distorted cubic TaN(100) without adsorbates, surface Ta atom (bonded to 4 N, and to O of the adsorbate; level with the adsorbate-free surface's top heavy atom) beside reacted O3 (split into 3 × O (on Ta)), surface concentration Γ = 0.65 nm⁻² by r2SCAN ΔSCF on r2SCAN+rVV10 geometries (remark: its lab check passed, but had no case like this; the thin slab distorts; the surface is metastable, as it has a lower form; the slab is probably too thin, so it may be 0.4 eV off; other products may be lower) -> core-level Ta 4f7/2 binding-energy shift (relative to the substrate's own line) 0.41 eV, initial-state part of the Ta 4f7/2 shift (relative to the substrate's own line) -0.42 eV, final-state (screening) part of the Ta 4f7/2 shift (relative to the substrate's own line) 0.83 eV